PBEsol on r²SCAN+rVV10 geometries run on free-standing HfO2 slab (parent phase: monoclinic P21/c, orientation: (111), cation layers: 6), unpassivated, 49 Å² cell containing 2 Al_Hf and 1 oxygen vacancy, dopants in the first cation layer at the surface (remark: the same calculation in r2SCAN+rVV10 missed its lab check) finished: energy change on moving Al from the slab center to the given site (negative if downhill) = -0.831 eV per Al
r²SCAN+rVV10 run on free-standing ZrO2 slab (parent phase: tetragonal P42/nmc, orientation: (101), cation layers: 6), indexed on a 3.6 × 3.6 × 5.2 Å cell, with 2 H2O taken up on each face, doped with 2 Al for Zr and 1 O vacancy per 45 Å² cell, dopants in the second cation layer (remark: this method missed its lab check; includes a lasting rearrangement of the host; the doped film is only metastable with the dopants in the middle) finished: energy change on moving Al from the slab center to the given site (negative if downhill) = -0.404 eV per Al